Compound & System & Method & Remark & net Ru deposition per ALD cycle at 300 °C [atoms/nm²] & net Ru deposition per ALD cycle at 400 °C [atoms/nm²] \\
\hline
thermal (plasma-free) ALD of Ru on Ru(10$\bar{1}$5), Ru(Me-amd)2(CO)$_2$ + N$_2$H$_4$ chemistry & doses: 10 Pa for 2 s then 100 Pa for 10 s, with 5 s purges, Me-amd: N,N'-dimethylacetamidinate & a mean-field microkinetic model on RPBE//rev-vdW-DF2 (worse than guessing on published processes) & this model missed its lab check; every site acts as a step edge in the model; the precursor already loosens a ligand as it lands; the model has no sink for the precursor's carbon, so any that stays limits growth; self-limited growth; growth that counts as self-limited may still rise with the dose & 6.8 & 17 \\